First-principles data

OFR2 predicts that neutral palladium on the zirconium site (Pd_{Zr}) (12-fold site) in Zr6PdTe2 [#157] (relative to the pure elements, supercell of 27 atoms) (remark: doubtful: it includes the strain energy of another functional's geometry) has a formation energy of 0.46 eV.

DFT (LDA) gives a neutral Se interstitial in Ag2SnSe3 [Cm] (36-atom cell, from the pure elements) (remark: doubtful: it includes the strain energy of another functional's geometry) a formation energy of 0.73 eV.